First-principles data

1. Ta2Pd5Pt5 (space group C2/m): DFT-r2SCAN energy of formation -0.54 eV/atom